Computed values

Task: estimate the PET-OMAD-S (machine-learned potential) result for Sc8AsP5S2 (Immm, no. 71).
Answer: polycrystalline shear modulus in the Voigt-Reuss-Hill approximation 63.49 GPa, polycrystalline Young's modulus (Hill) 156.9 GPa, highest zone-center phonon frequency of the computed cell 342.3 cm^-1, mixing energy relative to Sc4As3S and Sc4P3S in the Cmmm structure 3.331 meV/atom, polycrystalline Poisson's ratio ν (Hill average) 0.236 and longitudinal acoustic velocity (polycrystalline average) 6.990 km s⁻¹

Q: What does PET-OMat-S (machine-learned potential) give for MgAgBi (F-43m, no. 216)?
A: The polycrystalline shear modulus in the Voigt-Reuss-Hill approximation is 15.02 GPa, the polycrystalline Young's modulus (Hill) is 40.97 GPa, the C11 is 63.51 GPa, the C12 is 43.35 GPa, the C44 is 19.63 GPa and the polycrystalline Poisson's ratio ν (Hill average) is 0.364.

Task: estimate the SevenNet-0 (machine-learned potential) result for ordered Sn0.25Ge0.25Si0.5C (I-4, no. 82).
Answer: polycrystalline shear modulus in the Voigt-Reuss-Hill approximation 104.6 GPa, polycrystalline Young's modulus (Hill) 265.9 GPa, C11 275.8 GPa, C12 154.8 GPa, C13 150.8 GPa and C33 275.1 GPa

Task: estimate the SevenNet-l3i5 (machine-learned potential) result for Pt2CoNi4Al7 (Pm, no. 6) (remark: doubtful: it relaxed to a cell whose proportions differ from the given one's by over 8%).
Answer: polycrystalline shear modulus in the Voigt-Reuss-Hill approximation 33.58 GPa, polycrystalline Young's modulus (Hill) 94.18 GPa, highest zone-center phonon frequency of the computed cell 387.2 cm^-1, mixing energy relative to Pt2Ni5Al7 and Pt2Co5Al7 in the P2/m structure -4.274 meV/atom, polycrystalline Poisson's ratio ν (Hill average) 0.402 and longitudinal acoustic velocity (polycrystalline average) 5.048 km s⁻¹